DD-PBE0 predicts that substitutional Cl at the O site in low-density amorphous InGaZnO₄ (ρ = 4.75 g/cm³) (fourfold-coordinated O site, originally 1.88 Å from Ga, 2.10 and 2.22 Å from two In, 2.48 Å from Zn, Fermi level at the bottom of the conduction band, ½Cl₂ and ½O₂ as references) (remark: a learned potential made the glass; not checked against measurements; one site in one model; may include the glass's own relaxation) has an E^f (q = +1) of 2.49 eV.